formula; space group; functional; density [g/cm³]; mean distance to the nearest neighbour [Å]; lattice constant a [Å]; lattice constant b [Å]; lattice constant c [Å]; β of the conventional cell [°]
In₃Na₅O₄; Cm, #8; rev-vdW-DF2; 3.350; 2.124; 7.034; 7.283; 10.21; 97.34